pristine surface of amorphous InGaZnO4, surface Ga atom (bonded to 3 O, and to C of the adsorbate; 2.4 Å below the adsorbate-free surface's top heavy atom) beside reacted GaEt3 (split into C4H10Ga (on O) and C2H5 (on Ga)), surface concentration Γ = 0.86 nm⁻²
functional: HSE06 ΔSCF on r²SCAN+rVV10 geometries
remark: its lab check passed, but had no case like this; one small patch, and a learned potential made the glass; other products may be lower
XPS chemical shift of Ga 2p3/2 from the substrate component: -0.32 eV

hydroxylated β-Ga2O3(010) surface with 5.8 terminal and 5.8 bridging OH groups per nm², surface Ga atom (bonded to 5 O, and to O of the adsorbate; 1.8 Å below the adsorbate-free surface's top heavy atom) beside the adsorbed product of the step O-H* + MoO2Cl2 → O-MoO2Cl* + HCl, surface concentration Γ = 0.73 nm⁻²
functional: HSE06 ΔSCF on r²SCAN+rVV10 geometries
remark: its lab check passed, but had no case like this; the product may have lower forms
XPS chemical shift of Ga 2p3/2 from the substrate component: 0.02 eV

Si(100)-(2×1), with one Cl on each dimer atom, Ga atom (in C4H10Ga; bonded to 2 C, and to Cl of the surface) of reacted GaEt3 (split into C4H10ClGa (with Cl from the slab, with no bond to the surface) and C2H5 (on Si)), coverage 0.85 per nm²
functional: r²SCAN ΔSCF on r²SCAN+rVV10 geometries
remark: not checked against measurements; other products may be lower
core-level Ga 2p3/2 binding-energy shift (relative to Ga bonded to 3 C in gaseous GaEt3): -0.14 eV
initial-state part of the Ga 2p3/2 shift (relative to Ga bonded to 3 C in gaseous GaEt3): 0.89 eV
final-state (screening) part of the Ga 2p3/2 shift (relative to Ga bonded to 3 C in gaseous GaEt3): -1.03 eV

clean GaN(10-10) slab, surface Ga atom (bonded to 3 N, and to Cl of the adsorbate; level with the adsorbate-free surface's top heavy atom) beside reacted MoO2Cl2 (split into ClMoO2 (on Ga and N) and Cl (on Ga)), surface concentration Γ = 1.01 nm⁻²
functional: PBEsol ΔSCF on r²SCAN+rVV10 geometries
remark: its lab check passed, but had no case like this; other products may be lower
XPS chemical shift of Ga 2p3/2 from the substrate component: 0.86 eV

clean GaAs(110) slab, surface Ga atom (bonded to 3 As, and to N of the adsorbate; 0.2 Å below the adsorbate-free surface's top heavy atom) beside intact adsorbed SiMe3(NMe2), surface concentration Γ = 0.74 nm⁻²
functional: r²SCAN ΔSCF on r²SCAN+rVV10 geometries
remark: its lab check passed, but had no case like this
XPS chemical shift of Ga 2p3/2 from the substrate component: 0.12 eV
Ga 2p3/2 core-level shift excluding final-state screening, relative to the same line of the substrate: -0.15 eV
core-hole screening contribution to the Ga 2p3/2 BE shift relative to the substrate signal: 0.27 eV

clean (010) face of orthorhombic NiSi (Pnma, shortest axis b), Ga atom (bonded to 3 C, and to 2 Ni of the surface) of intact adsorbed GaEt3, surface concentration Γ = 0.89 nm⁻²
functional: r²SCAN ΔSCF on r²SCAN+rVV10 geometries
remark: not checked against measurements; the thin slab distorts; the surface is metastable, as it has a lower form; partly dissociated, with a bond stretched by over 18%; at best metastable, as a reacted form is lower
core-level Ga 2p3/2 binding-energy shift (relative to Ga bonded to 3 C in gaseous GaEt3, after adding the adsorbate-free surface's work function): -1.86 eV
initial-state part of the Ga 2p3/2 shift (relative to Ga bonded to 3 C in gaseous GaEt3, after adding the adsorbate-free surface's work function): 0.72 eV
final-state (screening) part of the Ga 2p3/2 shift (relative to Ga bonded to 3 C in gaseous GaEt3, after adding the adsorbate-free surface's work function): -2.58 eV

(111) surface of TiN with a full oxygen overlayer where the next nitrogen layer would lie and hydrogen on every third oxygen atom, Ga atom (bonded to 3 C, and to O of the surface) of intact adsorbed GaMe3, surface concentration Γ = 1.08 nm⁻²
functional: RPBE ΔSCF on r²SCAN+rVV10 geometries
remark: not checked against measurements; an idealized termination; the hole is probably overscreened in this small cell
core-level Ga 2p3/2 binding-energy shift (relative to Ga bonded to 3 C in gaseous GaMe3, after adding the adsorbate-free surface's work function): -2.96 eV

clean (0001) face of Al2O3 in the alpha phase, Ga atom (in C4H10Ga; bonded to 2 C, and to 2 O of the surface) of reacted GaEt3 (split into C4H10Ga (on Al and O) and C2H5 (on Al)), surface concentration Γ = 0.73 nm⁻²
functional: r²SCAN ΔSCF on r²SCAN+rVV10 geometries
remark: not checked against measurements; other products may be lower
core-level Ga 2p3/2 binding-energy shift (relative to Ga bonded to 3 C in gaseous GaEt3): 0.30 eV
initial-state part of the Ga 2p3/2 shift (relative to Ga bonded to 3 C in gaseous GaEt3): 1.02 eV
final-state (screening) part of the Ga 2p3/2 shift (relative to Ga bonded to 3 C in gaseous GaEt3): -0.72 eV